{"compound": "orthorhombic CLiNS", "space_group": "Pnma, no. 62", "method": "r2SCAN+rVV10", "net moment [μB per atom]": 0.00}